DFT results

Crystal	Case	Method	Remark	²⁷Al principal hyperfine constant Aii (smallest in magnitude) [MHz]	Intermediate-magnitude principal value of the ²⁷Al hyperfine tensor [MHz]	Aluminum-27 A-tensor principal value with the largest magnitude [MHz]
wurtzite aluminum nitride	Ni substituting for Al (Ni_Al), charge -1, spin 1, about Cs symmetry, nucleus: Al with 4 N at 1.83 to 1.91 Å, 3.13 Å from the atom with the most spin, mean of 2 alike	DFT-HSE06	the isotropic part lacks core polarization	0.13	-1.92	-2.11